Simulation summary

| Crystal | Theory | Remark | Result |
|---|---|---|---|
| cyclic CH2CH2CH2CHCH adsorbed on Si-terminated CoSi2(111) | rev-vdW-DF2 | - | ZPE change on adsorption 0.03 eV; q_Bader(ads) -1.04 e; ΔΦ_ads at an area of 1.12 nm² per adsorbate -0.64 eV; harmonic ν_max of the adsorbate 2997 cm^-1 |
| CH3Cl adsorbed on the Rh (111) facet | rev-vdW-DF2 | - | ZPE change on adsorption 0.02 eV; q_Bader(ads) 0.07 e; ΔΦ_ads at an area of 1.01 nm² per adsorbate -0.83 eV; harmonic ν_max of the adsorbate 3079 cm^-1 |
| SiH3F* on Si-terminated NbSi2(10-12) | rev-vdW-DF2 | some starts fell apart, so it may be short-lived | ZPE change on adsorption 0 eV; q_Bader(ads) -0.55 e; ΔΦ_ads at an area of 1.53 nm² per adsorbate 0.05 eV; harmonic ν_max of the adsorbate 2138 cm^-1 |
| Mo(110) with adsorbed cyclo-CH(CH2CH3)CH2CH2CH2CH2CH2 | rev-vdW-DF2 | - | ZPE change on adsorption -0.09 eV; q_Bader(ads) -0.08 e; ΔΦ_ads at an area of 1.12 nm² per adsorbate -0.84 eV; harmonic ν_max of the adsorbate 3013 cm^-1 |
| SiCl3I on tetragonal MoSi2(112) with Si termination | rev-vdW-DF2 | - | ZPE change on adsorption 0.02 eV; q_Bader(ads) -0.04 e; ΔΦ_ads at an area of 1.24 nm² per adsorbate -0.04 eV; harmonic ν_max of the adsorbate 575 cm^-1 |
| AlHBr2 adsorbed on the W (110) facet | rev-vdW-DF2 | some starts fell apart, so it may be short-lived | ZPE change on adsorption 0.03 eV; q_Bader(ads) -0.17 e; ΔΦ_ads at an area of 1.14 nm² per adsorbate -0.08 eV; harmonic ν_max of the adsorbate 1510 cm^-1 |
| Si(CH3)3(OC(CH3)(CHC(CH3)(O))) on Ni(111) | rev-vdW-DF2 | - | ZPE change on adsorption -0.02 eV; q_Bader(ads) -0.57 e; ΔΦ_ads at an area of 1.32 nm² per adsorbate -1.29 eV; harmonic ν_max of the adsorbate 3030 cm^-1 |
| H2O(ads) on Al-terminated CuAl2(001), θ phase | rev-vdW-DF2 | - | ZPE change on adsorption 0.07 eV; q_Bader(ads) -0.16 e; ΔΦ_ads at an area of 1.46 nm² per adsorbate -0.29 eV; harmonic ν_max of the adsorbate 3575 cm^-1 |
| CH3 adsorbed on the Ru (0001) facet | rev-vdW-DF2 | - | ZPE change on adsorption 0.09 eV; q_Bader(ads) -0.29 e; ΔΦ_ads at an area of 1.02 nm² per adsorbate -0.38 eV; harmonic ν_max of the adsorbate 2753 cm^-1 |
| cyclo-C(CHCH3)CHCHCHCH adsorbed on the Al/Ni-terminated NiAl(110) surface | rev-vdW-DF2 | - | ZPE change on adsorption -0.02 eV; q_Bader(ads) -1.28 e; ΔΦ_ads at an area of 0.94 nm² per adsorbate -0.75 eV; harmonic ν_max of the adsorbate 3111 cm^-1 |
| adsorbed SiCl2 on Co/Si-terminated CoSi(100) | rev-vdW-DF2 | - | ZPE change on adsorption 0.04 eV; q_Bader(ads) -0.10 e; ΔΦ_ads at an area of 1.17 nm² per adsorbate 0.25 eV; harmonic ν_max of the adsorbate 490 cm^-1 |
| Ti(CH3CH(CH3)O)4 adsorbed on Al-terminated γ-TiAl(110) | rev-vdW-DF2 | - | ZPE change on adsorption 0.05 eV; q_Bader(ads) -1.97 e; ΔΦ_ads at an area of 1.83 nm² per adsorbate -0.97 eV; harmonic ν_max of the adsorbate 3030 cm^-1 |
| NiCp(NO) adsorbed on Ni/Si-terminated NiSi(111) | rev-vdW-DF2 | - | ZPE change on adsorption -0.02 eV; q_Bader(ads) -1.98 e; ΔΦ_ads at an area of 1.16 nm² per adsorbate -0.60 eV; harmonic ν_max of the adsorbate 3159 cm^-1 |
| HI adsorbed on Al-terminated Al3Ti(110) | rev-vdW-DF2 | some starts fell apart, so it may be short-lived | ZPE change on adsorption 0.02 eV; q_Bader(ads) -0.07 e; ΔΦ_ads at an area of 1.4 nm² per adsorbate -0.13 eV; harmonic ν_max of the adsorbate 2049 cm^-1 |
| CH3CH2CH3 adsorbed on Si/Ti-terminated C54-TiSi2(131) (axes a < b < c) | rev-vdW-DF2 | - | ZPE change on adsorption 0.01 eV; q_Bader(ads) -0.03 e; ΔΦ_ads at an area of 1.11 nm² per adsorbate -0.46 eV; harmonic ν_max of the adsorbate 3020 cm^-1 |
| C6H6 adsorbed on the Co (0001) facet | rev-vdW-DF2 | - | ZPE change on adsorption -0.08 eV; q_Bader(ads) -0.47 e; ΔΦ_ads at an area of 0.85 nm² per adsorbate -1.16 eV; harmonic ν_max of the adsorbate 3056 cm^-1 |